We ran ωB97M-V with measured sublimation enthalpies and rev-vdW-DF2's formation energy of the solid on the reaction Cu(P(CH3)3)Cp(g) + 9/2 [AlH(CH3)2]2(g) → CuAl2(s) + AlCp(g) + 6 Al(CH3)3(g) + P(CH3)3(g) + 9/2 H2(g) (remark: this method missed its lab check) and found that its ΔH(298 K) of reaction is 2.67 eV.

When gaseous MoF4(OH) (name: tetrafluoro(hydroxo)molybdenum) is calculated with ωB97X-D3(BJ), the largest angle subtended at Mo by F and O is 114 degrees.